Formula	Case	Functional	Remark	ECoN(B)	Maximum B displacement from the ideal position [Å]	Maximum O displacement from the ideal position [Å]	Average H–ligand bond length [Å]	min. H bond length [Å]	ECoN(H)
anatase-phase TiO2 with 1 B substituted for Ti and 1 H inserted interstitially in a cell of 16 formula units	lowest-energy configuration found, zero stress, space group P1	r2SCAN+rVV10	not checked against measurements	3	1.13	0.40	0.996	0.996	1